Simulation summary

According to r²SCAN, InZn₃La₂ (#69) has a density of 6.61 g/cm³.
According to r2SCAN+rVV10, EuLiK₂Cl₆ (#225) has a chlorine electric field gradient (EFG) asymmetry parameter of 0.25, an absolute value of eQV_zz/h at the chlorine nucleus of 6.39 MHz and a maximum chlorine nuclear quadrupole resonance (NQR) frequency of 3.23 MHz.
At the r²SCAN level, Zn₁₂Ag₃Mn (#123) shows a mean Bader basin volume V_Bader of Mn of 12.9 Å3, a mean Bader basin volume V_Bader of Ag of 17.7 Å3 and a mean Bader basin volume V_Bader of Zn of 13.9 Å3.
At the r²SCAN level, BaCu2SiSe4 (P3221) shows a bulk-to-shear modulus ratio of 1.86, a longitudinal wave velocity of 4.20 km s⁻¹, a shear sound velocity of 2.35 km s⁻¹, an average acoustic velocity of 2.62 km s⁻¹, a Debye temperature θ_D of 269 K and a minimum lattice contribution to the thermal conductivity of 0.59 W/mK.
According to r²SCAN, Ti₂HfAs₂ (#127) has a n(As 4p) per atom summed over filled states of 3.7 and a mean energy of the filled arsenic 4p states measured from the Fermi level of -4.40 eV.
According to r²SCAN, LaSeO₃F (#2) has an energy spacing of the two uppermost valence bands of 0.04 eV.
According to r2SCAN + SOC, MoLa₂SiO₈ (#14) has an energy separation of the spin-split valence bands of 0.00 meV, a linear-in-k valence-band spin-splitting parameter of 0.00 eV Å, a conduction-band spin splitting Δ_c of 0.00 meV and a conduction-band spin-splitting constant α of 0.00 eV Å.
According to r²SCAN, CuMnTi₆ (#139) has an average Ti Bader charge of 0.47 e, an average Mn Bader charge of -1.46 e and an average Cu Bader charge of -1.36 e.
According to r²SCAN, Fe₅As₄ (#87) has a magnetization M of 1.26 μ_B/atom.
According to r2SCAN+rVV10, K4LaNp3Te8 (R-3m) has a volume per atom of 37.2 Å³/atom.
According to r²SCAN, Mn₆CaGe₆ (#191) has a shear modulus μ of 89.2 GPa, a Young's modulus of 215 GPa, a Poisson's ratio (μ) of 0.21, a density of 7.01 g/cm³, a bulk modulus −V(∂P/∂V) of 123 GPa and a universal anisotropic index of 0.08.
At the r2SCAN+rVV10 level, MgSbS₂I (#12) shows an electron band mass of 0.48 m0.
According to r²SCAN, Rh₃La₆C (#14) has a mean Bader basin volume V_Bader of La of 25.4 Å3, a mean Bader basin volume V_Bader of Rh of 32.4 Å3 and a mean Bader basin volume V_Bader of C of 18.9 Å3.
According to r²SCAN, β-SrSi₂ has a reflection dip wavelength λ_dip of 490 nm and a reflectivity at the bottom of the spectral dip of 35 %.
According to r²SCAN, Zn₆PdCa₂ (#164) has an interband ε_2 at 0.5 eV of 113, an interband ε_2 at 0.75 eV of 61, an interband ε_2 at 1 eV of 43, an interband ε_2 at 1.25 eV of 37, an interband ε_2 at 1.5 eV of 33 and an interband ε_2 at 2 eV of 15.
At the r²SCAN level, Pd₈SrP₂ (#12) shows an average interband dielectric loss factor ε″ over the 800–2500 nm band of 38.
According to r²SCAN, AlZn₂AuSr (#44) has a shear modulus μ of 26.1 GPa, a Young's modulus of 69.4 GPa, a Poisson's ratio (μ) of 0.33, a density of 7.07 g/cm³, a bulk modulus −V(∂P/∂V) of 66.8 GPa and a universal anisotropic index of 0.76.
At the r²SCAN level, NpEuP₂ (#166) shows a n(Eu 5d) per atom summed over filled states of 1.6, a n(Eu 4f) per atom summed over filled states of 6.7, a mean energy of the filled europium 4f states measured from the Fermi level of -0.26 eV, a n(Np 6d) per atom summed over filled states of 2.3, a n(Np 5f) per atom summed over filled states of 4.0 and a mean energy of the filled neptunium 5f states measured from the Fermi level of -0.69 eV.
According to r2SCAN+U, Pu₃NpRb₄O₁₂ (#139) has an energy above the convex hull of 52 meV per atom and a density of 7.79 g/cm³.
At the HSE level, MoYB₄ (#55) shows a calculated smallest direct band-gap energy E_g,dir of 0.64 eV and a calculated band gap in the presence of spin-orbit coupling of 0.52 eV. As measured, it has a band gap of 0.28 eV (resistivity vs temperature).
According to r²SCAN, RhLaCa₂Ba (#123) has a formation energy of -0.30 eV/atom.
According to r²SCAN, CuPdSe4 (C2/m) has an unscreened Drude plasma energy of 4.70 eV, a lowest unscreened intraband plasma energy over electric-field directions of 3.22 eV, a lowest plasmon energy of 20.10 eV, a localized surface plasmon resonance quality factor −ε_1/ε_2 at 633 nm of 0.75, a fraction of incident sunlight absorbed by an opaque specimen of 29 % and a visible light transmission (VLT) through a 10 nm film of 23 %.
At the r2SCAN shifted to the HSE06 gap level, IrCuS₂ (#11) shows a refractive index along the b axis at 589 nm of 3.65, a refractive index n for 589 nm light polarised at 34° to the c axis of 3.80 and a 589 nm refractive index along an indicatrix axis inclined at 52° to a of 3.90.
According to r2SCAN+rVV10, NaLa6FeI12 (R-3) has a magnetization M of 0.00 μ_B/atom.